First-principles data

Crystal  Symmetry  Case  Method  Remark  Result
Ga3BN2P2  P-4m2  on the lattice of Al3BN2P2  MACE-MPA-0 (machine-learned potential)  -  lowest ω$_{opt}$(Γ) (< 0 if imaginary) 98.54 cm^-1
trigonal PbBaSO$_6$  P312  -  r2SCAN  -  volume per atom 15 A^3/atom
hexagonal TlY$_2$RbSe$_4$  P-6m2  -  r2SCAN  -  m$_e$* 0.72 m0
tetragonal SnIn$_2$S  I-42d  keeping the In$_2$SnSe lattice  r2SCAN  -  mean distance to the closest neighbouring atom 2.755 angstrom; average S-site bond length (4 nearest neighbors) 2.728 angstrom
KRb2Cu3AsP  R3m  -  PET-MAD-S 1.6 (machine-learned potential)  -  formation energy -0.4 eV per atom
beta-Mg$_2$Si  -  ε$_{biax}$ = +2% in the (001) plane, all other strains zero  PBEsol  -  strain energy 7.265 meV/atom; half-trace of the in-plane stress tensor (compression negative) 2.656 GPa
rhombohedral MoBaF$_6$  R-3m  -  optB86b-vdW  -  highest spin moment of any atom 1.675 μB
trigonal Sn$_3$TaS$_4$Se$_4$  P3m1  -  SCAN+rVV10  -  N(E) within ~0.4 eV of E$_F$ 0.240 states/eV per atom
L12 Co$_3$Pt  -  -  EAM (force field)  -  bulk elastic modulus 193 GPa
HfRhCo4  F-43m  -  PBEsol  without LO-TO splitting  maximum zone-center phonon frequency (no LO-TO splitting) 360 cm^-1
monoclinic Zn$_2$HgSe$_3$  C2  -  r2SCAN  -  mean radius of the first coordination shell around the selenium site 2.512 angstrom
hexagonal Zn$_3$Ag$_2$Sc  P6/mmm  -  HSE06  -  elastic stiffness c33 196.7 GPa; elastic stiffness c44 45.49 GPa; polycrystalline Poisson's ratio ν (Hill average) 0.270; polycrystalline longitudinal sound velocity 4.613 km s⁻¹; S-wave velocity of the polycrystalline material 2.588 km s⁻¹; Debye temperature Θ$_D$ from the average sound velocity 330.7 K
CdHgZn3Se5  R3m  -  PET-OMAD-S (machine-learned potential)  -  bulk elastic modulus 56 GPa
tetragonal Nb$_5$V$_3$  P4/mmm  keeping the V$_3$Mo$_5$ lattice  HSE06  -  calculated bandgap energy 0.0 eV
orthorhombic MgP$_2$  Pna2$_1$  -  HSE06  -  calculated minimum direct band gap 2.369 eV
orthorhombic Al$_3$GaP$_2$As$_2$  Pmm2  6 GPa  HSE06  -  calculated minimum direct band gap 2.006 eV
W3Te4  P63/m  +1.5% uniaxial strain along [1-100]  PET-OMat-S (machine-learned potential)  without LO-TO splitting  maximum zone-center phonon frequency (no LO-TO splitting) 200 cm^-1
orthorhombic CaO$_2$  Immm  10 GPa  HSEsol  -  calculated bandgap energy 4.0 eV
cubic AlCoMoW  F-43m  -  HSE06  -  N(E) within ~0.2 eV of E$_F$ 0.039 states/eV per atom; arithmetic mean of the Voigt and Reuss shear moduli 124.0 GPa; Hill-averaged Young's modulus 318.0 GPa; elastic stiffness c11 403.5 GPa; elastic stiffness c12 163.7 GPa; elastic stiffness c44 126.8 GPa
Cd4ZnTe5  I-4m2  -  rev-vdW-DF2  -  volume per atom 35 A^3/atom
trigonal HgB$_2$C$_8$N$_8$  P-3m1  -  r2SCAN+D3(BJ)-ATM  doubtful  hole effective mass (harmonic mean over directions) 3.547 m0
cubic GaIr$_2$V  Fm-3m  -  r2SCAN  -  net magnetization 0.5 Bohr magnetons per atom
monoclinic GaCdAgSe$_3$  Cm  -  PET-OMat-S (machine-learned potential)  -  formation energy -0.5 eV per atom
tetragonal Au$_2$TiHf  P4mm  -  LDA  -  volume per atom 17 A^3/atom